compound; space group; method; result
orthorhombic Fr2Ag2ZrTe4; C222; r2SCAN+rVV10 shifted to the HSE06 gap; "refractive index n (λ → ∞) 2.50; optical permittivity ε_opt 6.26; refractive index at a wavelength of 589 nm 2.80; static electronic birefringence 0.046; birefringence Δn at 589 nm 0.067; direct optical absorption onset E_onset at 1 μm⁻¹ 2.55 eV"
tetragonal HgZn(SeCN)4; I-4; r2SCAN shifted to the HSE06 gap; "refractive index n (λ → ∞) 2.01; optical permittivity ε_opt 4.05; refractive index at a wavelength of 589 nm 2.11; static electronic birefringence 0.121; birefringence Δn at 589 nm 0.157; Abbe number (νd) 13"